- BaPdInSn2 [I4mm]: r2SCAN enthalpy of formation -0.7 eV atom⁻¹
- tetragonal Hf₈Pd₃In [#123]: r2SCAN enthalpy of formation -0.4 eV atom⁻¹
- cubic Cu₇Ga [#225]: r2SCAN enthalpy of formation -0.1 eV atom⁻¹
- Y2PdPt [P4/mmm]: r2SCAN enthalpy of formation -1.1 eV atom⁻¹
- triclinic LaSe₂F [#2]: r2SCAN enthalpy of formation -2.5 eV atom⁻¹
- orthorhombic YCo₃ [#63]: r2SCAN enthalpy of formation -0.1 eV atom⁻¹
- monoclinic RaHf(AsO₄)₂ [#12]: r2SCAN enthalpy of formation -2.4 eV atom⁻¹
- orthorhombic LaRuIn₂ [#63]: r2SCAN enthalpy of formation -0.5 eV atom⁻¹
- monoclinic La₂Ni₂Ge [#15]: r2SCAN enthalpy of formation -0.5 eV atom⁻¹
- TaFe9Al2 [P4/mmm]: r2SCAN enthalpy of formation -0.1 eV atom⁻¹
- rhombohedral La₆ReO₁₂ [#148]: r2SCAN enthalpy of formation -3.3 eV atom⁻¹
- triclinic La₄FeSn [#2]: r2SCAN enthalpy of formation -0.3 eV atom⁻¹
- orthorhombic Tl₂U₂S₅ [#64]: r2SCAN+rVV10 enthalpy of formation -1.3 eV atom⁻¹
- triclinic C₄₀H₂₈N₂NiO₆ [#2]: r2SCAN+rVV10 enthalpy of formation -0.1 eV atom⁻¹
- monoclinic CuZn₂IrO₆ [#14]: r2SCAN+U enthalpy of formation -1.1 eV atom⁻¹
- Sr3SeO6 [Cc]: r2SCAN enthalpy of formation -2.3 eV atom⁻¹